Computed values

formula; system; method; remark; reaction energy ΔEr (EFS − EIS) [eV]
an O vacancy near the interface of SiO2 on the polar faces of GaN; 1.1 Å into the amorphous SiO2 from interface 2, the N face, (000-1), of GaN against SiO2, total charge 0, reaction: Si-Si + HF → Si-F + H-Si; r²SCAN; "one path at one site in one model; not checked against measurements"; -0.01